third transition state in the aqueous cleavage of the Si-Si bond of Si(OH)3-Si(SiH3)(GeH3)2 (a cluster model of SiGe) by OH⁻, 3 further explicit waters, etchant at 1 mol/L, associative path; at this point: H transfer by ωB97M-V/SMD//B3LYP-D4 → intrinsic atomic orbital charge on the central Si 1.89 e, intrinsic atomic orbital charge on the leaving Si -0.22 e